First-principles data

With r2SCAN meta-GGA, we obtain for Mg1 N5 O2 P3 Sr1 (P2₁/c) a bulk modulus of 111 GPa.